DFT results

1. tetragonal Ir-Ni-Ga compound Ir2NiGa in P4/mmm, tetragonal: DFT-PBEsol DOS within ~0.2 eV of E_F 0.787 states/eV per atom, mean carrier speed at the Fermi energy 3.358 10⁵ m/s, Voigt–Reuss–Hill shear modulus 93.26 GPa, VRH-averaged elastic modulus E 251.6 GPa, elastic stiffness coefficient c11 472.6 GPa, elastic stiffness coefficient c12 112.6 GPa
2. trigonal Sn2S3 (tin sesquisulfide) in P-3m1, trigonal: mBEEF DOS within ~0.2 eV of E_F 0.345 states/eV per atom
3. L12 Zn3Nb: DFT (LDA) DOS within ~0.2 eV of E_F 0.332 states/eV per atom, mean carrier speed at the Fermi energy 5.645 10⁵ m/s, Voigt–Reuss–Hill shear modulus 85.45 GPa, VRH-averaged elastic modulus E 215.8 GPa, elastic stiffness coefficient c11 235.1 GPa, elastic stiffness coefficient c12 109.8 GPa
4. trigonal Mg-Y-Ir-Ga compound MgYIr2Ga2 in P-3m1, trigonal, -1% equibiaxial strain in (0001): r²SCAN+D3(BJ)-ATM+SOC DOS within ~0.2 eV of E_F 0.245 states/eV per atom, strain energy per atom 3.584 meV atom⁻¹, direction-averaged in-plane stress σ_ip (positive for tension) -3.360 GPa
5. orthorhombic W-Pd compound WPd2 in Immm, orthorhombic, +2% equibiaxial strain in (001): DFT-r2SCAN DOS within ~0.2 eV of E_F 0.551 states/eV per atom, mean carrier speed at the Fermi energy 5.317 10⁵ m/s, strain energy per atom 17.91 meV atom⁻¹, direction-averaged in-plane stress σ_ip (positive for tension) 9.301 GPa
6. tetragonal Sr-Ir-Pd-Ga compound SrIrPdGa2 in I-4m2, tetragonal: DFT (LDA) DOS within ~0.2 eV of E_F 0.446 states/eV per atom
7. rhombohedral nickel indium selenide (Ni3In2Se2) in R-3m, rhombohedral, -2.25% equibiaxial strain in (11-20): optB88-vdW DOS within ~0.2 eV of E_F 0.524 states/eV per atom
8. hexagonal gold lithium indium oxide (AuLiIn2O4) in P-6m2, hexagonal, under an applied pressure of 4 GPa: DFT (LDA) DOS within ~0.2 eV of E_F 0.112 states/eV per atom
9. tetragonal Sc-Rh-Pt compound Sc3Rh2Pt in P4/mmm, tetragonal: SOGGA11 (remark: doubtful) DOS within ~0.2 eV of E_F 0.444 states/eV per atom
10. L10 AuCu in P4/mmm, -0.8% uniaxial strain along [001]: revTPSS DOS within ~0.2 eV of E_F 0.285 states/eV per atom
11. Ni3Cu2Ge in Cmmm: DFT (LDA) DOS within ~0.2 eV of E_F 0.398 states/eV per atom
12. cubic Ti-Mo-Ni-Al compound TiMoNiAl in F-43m, cubic: DFT-r2SCAN DOS within ~0.2 eV of E_F 1.192 states/eV per atom, mean carrier speed at the Fermi energy 2.272 10⁵ m/s